DFT results

Calculations on the reaction BOC(CF3)(CHC(CF3)(O))* → hfac* + B* on Rh(211) (hfac: hexafluoroacetylacetonate) with r²SCAN+rVV10//rev-vdW-DF2 (remark: not checked against measurements; the slab's lower magnetic state isn't used) yield a reaction energy for separately adsorbed reactants and products of 0.46 eV. Calculations on atomic F adsorbed on bare Ru(10-10) (coverage 1.09 per nm²) with RPBE (remark: the same calculation in r2SCAN+rVV10 missed its lab check) yield an adsorption energy E_ads (negative = exothermic) of -4.06 eV and a ΔE_ads relative to ½ F2(g) of -3.07 eV. With r²SCAN+rVV10//rev-vdW-DF2, we obtain for the surface dissociation step NHNH(ad) → 2 NH(ad) on nickel(111) (remark: the same calculation in rev-vdW-DF2 missed its lab check) a transition-state energy relative to the adsorbed reactant of 0.51 eV and an ETS − E(gas-phase reactant) of -1.77 eV. Calculations on WC-type tantalum nitride (r2SCAN-optimized geometry) with HSE06 + Boltzmann transport with a constant mean free path (remark: the same calculation in r2SCAN missed its lab check; its Fermi surface is small, so slight doping could change this greatly) yield an ordinary low-field Hall coefficient RH for B ∥ a at 295 K (negative for electrons) of 102 ×10⁻¹⁰ m³/C, a 295 K low-field ordinary Hall coefficient (B along c, electrons negative, holes positive) of 128 ×10⁻¹⁰ m³/C and an orientation-averaged normal Hall coefficient at 295 K (low field, negative for n-type conduction) of 111 ×10⁻¹⁰ m³/C.